{"compound": "amorphous In-Ga-O with In:Ga = 2:1", "system": "In atom (bonded to 5 O; 3.84 Å from the defect) at interstitial H (charge -1; as a hydroxyl; nearest metals Ga at 2.6 Å, In at 2.7 Å, In at 2.7 Å, In at 2.8 Å and Ga at 3.0 Å)", "method": "r²SCAN", "remark": "not checked against measurements; a learned potential made the glass; it may ionize in a larger cell; metals trap two of the electrons, and in HSE06 such forms are almost never as stable as charge +1; without the cell's charged background, about 0.2 eV higher per unit of positive charge; with the core hole its sign may differ", "In 1s XPS binding energy shift (initial-state approximation) referenced to the mean of all In sites in the defect-free film [eV]": 0.39, "ΔE_B(In 1s, initial state) with respect to the same site in the defect-free cell [eV]": -0.12}